Computed values

Q: What does DFT-LDA give for the (10-10) surface of Ta2Nb2BC [P-3m1] (10.8 Å film)?
A: The density of states N(E) averaged over approximately E_F ± 0.2 eV is 0.722 states/eV per atom.

Task: estimate the DFT-LDA result for the (110) surface of TaRu2Al [P4/mmm] (4.4 Å film).
Answer: density of states N(E) averaged over approximately E_F ± 0.2 eV 0.927 states/eV per atom